Calculated properties

| Formula | Case | Functional | Remark | Result |
|---|---|---|---|---|
| a shorted capacitor of polar (Pca21) Hf0.5Zr0.5O2 (001) between Ti-ended TiN(111) electrodes | 8 cation planes thick, ordered alloy, rock-salt TiN strained to fit the film, abrupt single-domain model, polarization counted from cubic fluorite, with Pt in place of the metal of the electrode's first plane at its top interface, polarized away from the top interface, at the interface that the polarization points away from | r²SCAN+rVV10 | not checked against measurements; an electrode reconstructed; the film became distorted at an interface; the film reconstructed here | interfacial O–Pt contact density (O in the film, Pt in the electrode) 7.6 per nm²; shortest O(film)–Pt(electrode) distance 2.00 Å; average O(film)–Pt(electrode) bond length 2.02 Å; interfacial Hf–Pt contact density (Hf in the film, Pt in the electrode) 11.4 per nm²; shortest Hf(film)–Pt(electrode) distance 2.74 Å; average Hf(film)–Pt(electrode) bond length 3.46 Å |
| slab of Pca2_1 Hf0.5Zr0.5O2(111) in contact on both sides with the (111) surface of short-circuited platinum electrodes | 6 cation planes thick, ordered alloy, fcc Pt strained to fit the film, abrupt single-domain model, polarization counted from cubic fluorite, with W in place of all the outermost cations and 1 O added for each outermost cation at its top interface, polarized toward the top interface, at the interface that the polarization points toward | r²SCAN+rVV10 | not checked against measurements; an electrode reconstructed; the film became distorted at an interface; the film reconstructed here | interfacial O–Pt contact density (O in the film, Pt in the electrode) 8.8 per nm²; shortest O(film)–Pt(electrode) distance 2.01 Å; average O(film)–Pt(electrode) bond length 2.13 Å |